Simulation summary

We ran PET-OMAD-S (machine-learned potential) on TaSiC₂ in P3m1, trigonal and found that its Voigt–Reuss–Hill shear modulus is 86.90 GPa, its VRH-averaged elastic modulus E is 228.4 GPa, its c11 is 356.4 GPa, its c12 is 112.8 GPa, its c13 is 132.8 GPa and its c33 is 379.6 GPa.
We ran r2SCAN on In₆AlGaP₈ in Amm2, orthorhombic and found that its V/N is 20.2 Å^3/atom.